DFT results

Compound & System & Method & Remark & Initial-state Zn 1s core-level binding energy shift relative to the Zn average in the defect-free film [eV] & Initial-state ΔBE(Zn 1s) vs. the same atom without the defect [eV] \\
\hline
a-InGaZnO4 at a low density of 5.53 g/cm³ & Zn atom (bonded to 4 O; 3.81 Å from the defect) at an O vacancy holding one H (charge -1; as H on metal; the missing O was bonded to 1 In and 2 Ga; nearest metals Ga at 1.6 Å, In at 2.3 Å, Ga at 2.6 Å, Zn at 3.5 Å and Ga at 3.5 Å) & DFT-r2SCAN & not checked against measurements; a learned potential made the glass; metals trap two of the electrons, and in HSE06 such forms are almost never as stable as charge +1; includes a lasting rearrangement of the glass; without the cell's charged background, about 0.2 eV higher per unit of positive charge; with the core hole its sign may differ & 0.53 & 0.60 \\